Calculated properties

rhombohedral LaAlO3 in R-3c, interstitial Ta | DFT (r2SCAN) (remark: the guest may have taken a host atom's site; this charge state isn't settled) | Ta–O nearest-neighbour bond length for charge +5 1.89 Å | Ta–O nearest-neighbour bond length for charge +4 1.90 Å
MgAl2O4 spinel in Fd-3m, Ta on Mg's site | DD-RSH-CAM | Ta–O nearest-neighbour bond length for charge 0 1.99 Å | Ta dopant offset from the lattice site at q = 0 0.35 Å | Ta–O nearest-neighbour bond length for charge -1 1.94 Å | Ta dopant offset from the lattice site at q = -1 0.41 Å | Ta–O nearest-neighbour bond length for charge -2 1.98 Å | Ta dopant offset from the lattice site at q = -2 0.45 Å